formation of Mo(BCl₂O)ClF₄ from MoOF₄ and BCl₃ via gas-phase addition
functional: ωB97M-V//ωB97X-D3(BJ)
remark: not checked against measurements
TS enthalpy at 298 K relative to separated reactants (singlet pathway, step 1 of 2): 65.3 kJ mol⁻¹

gas-phase dissociative ionization e⁻ + ZrF4(thf) → ZrF3(thf)⁺ + F + 2 e⁻, thf: tetrahydrofuran
functional: r²SCAN-D4//ωB97X-D3(BJ)
remark: not checked against measurements
0 K thermochemical threshold energy: 12.23 eV

sphalerite-structure GaN:(Zn,Ta) with 8.33 at.% Zn and 4.17 at.% Ta relative to all cations, σ = 0, single SQS configuration, Ga₄₂Zn₄Ta₂N₄₈
functional: r²SCAN+rVV10
average Bader charge of Ga: 1.65 e
average Bader charge of Ta: 2.50 e
average Bader charge of Zn: 1.11 e
average Bader charge of N: -1.64 e

antiparallel bilayer of PtS2 on H-MoTe2 midway between AbA BaC and AbA CbA stacking, bottom-up stacking notation, uppercase anions, strained into a commensurate 1×1 cell
functional: r²SCAN+rVV10
remark: not checked against measurements
energy relative to AbA BaC stacking: 24.36 meV per unit cell
vertical distance between the nearest atomic planes of adjacent layers: 3.374 angstrom
potential step (top vacuum minus bottom vacuum): -249.0 mV

amorphous 2:1:1 indium-gallium-zinc oxide, Zn atom (bonded to 4 O at 1.88 to 2.06 Å) (the lower in coupling of 2 such), pristine, quenched model 3
functional: LAK on r²SCAN geometries
remark: such values missed their lab check; a learned potential made the glass
⁶⁷Zn quadrupole coupling constant (C_Q): 20.4 MHz

splitting of chemisorbed PH₃ into adsorbed PH₂ and a hydrogen adatom on Si-terminated NiSi₂(111)
functional: rev-vdW-DF2
remark: not checked against measurements
energy change of the surface reaction, each species adsorbed on its own: -0.66 eV

amorphous ternary oxide containing indium and gallium in a mole ratio of 3 to 1, O atom (neighbours Ga at 1.90 Å (which has 3 O), In at 2.14 Å (5 O), In at 2.23 Å (6 O), In at 2.49 Å (6 O); 2.81 Å from the defect) at an O vacancy (charge +1; the missing O was bonded to 2 In and 1 Ga; nearest metals Ga at 2.0 Å, In at 2.3 Å, In at 2.4 Å, Ga at 2.9 Å and In at 3.5 Å)
functional: LAK on r²SCAN geometries
remark: a learned potential made the glass; it may ionize in a larger cell; this form is never the stable one in HSE06
s-projected atomic spin population (PAW sphere): 0.008 electrons
p-projected spin density integrated over the atomic PAW sphere: 0.037 electrons

(110)Si/SiO₂ structure (model no. 2), Si dangling bond (backed by three Si, a centre of the Pb family) (charge +1; 2.6 Å into the Si from the interface; nearest its centre are Si at 0.0 Å, Si at 2.2 Å and Si at 2.3 Å) in a stack
functional: PBEsol on HSE06 geometries
remark: atoms' shifts narrowly missed their lab check; one small model of the interface
initial-state Si 2p binding energy shift due to the defect, for a single atom 0.0 Å from the defect centre: 1.16 eV
initial-state Si 2p binding energy shift due to the defect, for a single atom 2.2 Å from the defect centre: 0.67 eV
defect-induced Si 2p BE shift without final-state effects (mean of 2 atoms 2.3 Å from the defect center): 0.50 eV
initial-state Si 2p binding energy shift due to the defect, for a single atom 3.1 Å from the defect centre: 0.63 eV
defect-induced Si 2p core-level binding energy shift (initial-state approximation, single atom at 3.5 Å from the defect centre, lower-valued of 2 groups there): 0.31 eV
initial-state Si 2p core-level shift (CLS) in binding energy due to the defect for a single atom at 3.5 Å from its centre (higher in value of 2 inequivalent sites there): 0.40 eV

amorphous In-Zn oxide (In:Zn = 1:2), O atom (bonded to 2 In and 2 Zn; 3.88 Å from the defect) at interstitial H (charge -1; as a hydroxyl; nearest metals Zn at 2.4 Å, Zn at 2.5 Å, In at 2.6 Å, In at 2.6 Å and In at 2.8 Å)
functional: HSE06 on r²SCAN geometries
remark: such values missed their lab check; a learned potential made the glass; it may ionize in a larger cell; metals trap two of the electrons, and in HSE06 such forms are almost never as stable as charge +1; includes a lasting rearrangement of the glass
C_Q (e²qQ/h) of ¹⁷O: -1.38 MHz

the reaction CCCHCO* → CHCC* + CO* on Si-terminated CoSi2(111)
functional: rev-vdW-DF2
remark: not checked against measurements
energy change of the surface reaction, each species adsorbed on its own: -0.27 eV

single W adatom at a type-A step edge (square microfacet) of Pt(111)
functional: transition-state theory on r²SCAN+rVV10 with PBEsol's prefactor
remark: this method missed its lab check on barriers; the adatom is metastable, as it's lower once it enters or rearranges the surface; the slab's magnetism may be an artefact
step-down hop rate per path at 25 °C: 9e-09 s⁻¹
step-down hop rate per path at 100 °C: 0.00013 s⁻¹
step-down hop rate per path at 250 °C: 6.8 s⁻¹
step-down hop rate per path at 400 °C: 2900 s⁻¹

dried amorphous SiO2, with strained, exposed Si and 1.4 free OH per nm², surface O atom (bonded to 2 Si; 1.6 Å below the surface's top heavy atom; one of 17 alike)
functional: HSE06 ΔSCF on r²SCAN+rVV10 geometries
remark: its lab check passed, but had no case like this; one small patch, and a learned potential made the glass; the surface is metastable, as it has a lower form
O 1s core ionization energy (vacuum-level reference, calibrated using one measured peak): 537.91 eV
O 1s core-level shift with respect to the substrate line: -0.25 eV

α-alumina [R3̄c, rhombohedral], O self-interstitial (Oᵢ), charge -2, atom: O with 4 Al at 1.86 to 1.94 Å and 3 O at 2.15 to 2.28 Å, part of the defect
functional: PBEsol ΔSCF on r²SCAN geometries
remark: such values missed their lab check
EB(O 1s) − EB(O 1s, perfect crystal): -1.95 eV

pristine (0001) facet of β-phase Si₃N₄, Cl atom (in BCl2; bonded to B, and to Si of the surface) of reacted BCl3 (split into BCl2 (on N and Si) and Cl (on Si)), coverage 0.67 × 10¹⁴ cm⁻²
functional: r²SCAN on r²SCAN+rVV10 geometries
remark: the surface is metastable, as it has a lower form; other products may be lower
atoms-in-molecules (AIM) charge on Cl in the ground state: -0.71 e
atoms-in-molecules (AIM) charge on Cl with the core vacancy present and its charge counted: -0.03 e
adsorbate Bader electron gain in the core-hole state (overstates charge transfer): 0.26

wurtzite Al0.67Sc0.33N with La on 16.7% of the cation sites, stress-free, one quasi-random Al24Sc16La8N48 cell, uniform polarization reversal through the layered hexagonal structure
functional: HSE06 on r²SCAN+rVV10 geometries
remark: not checked against measurements
ferroelectric switching energy barrier: 147.6 meV per formula unit

the reaction RuOF2* → RuF2* + O* on Ru(0001)
functional: harmonic transition-state theory on RPBE//rev-vdW-DF2
remark: further bonds break past the saddle
log10 kf(200 °C) in s⁻¹: 9.5
log10 kf(300 °C) in s⁻¹: 10.2
log10 kf(400 °C) in s⁻¹: 10.7
log10 of the reverse rate constant in s⁻¹ at 300 °C, per site at unit coverages: 4.8
log10 of the probability of reaction per surface impingement from the gas at 300 °C: 0.0